First-principles data

InCaGe (P63/mmc) by r²SCAN+SOC => formation energy per atom -0.53 eV per atom